{"compound": "clean TiN(100)", "system": "C atom (bonded to O and Mo; one of 5 alike) of intact adsorbed Mo(CO)6, coverage 0.86 per nm²", "method": "r²SCAN ΔSCF on r²SCAN+rVV10 geometries", "remark": "not checked against measurements", "initial-state part of the C 1s shift (relative to C bonded to O and Mo in gaseous hexacarbonylmolybdenum, after adding the adsorbate-free surface's work function) [eV]": -1.16}